Computed values

According to r²SCAN+rVV10, C28H28O2P2 in No. 2 has an energy above the hull (EAH) of 129 meV/atom, a cohesive energy E_c of 5.03 eV atom⁻¹ and a theoretical density of 1.37 g/cm³.

According to r²SCAN, Ag6VF12 in R-3 has a m_e* (∥ ab) of 15 m_0 and a conduction-band effective mass along c of 12 m_0.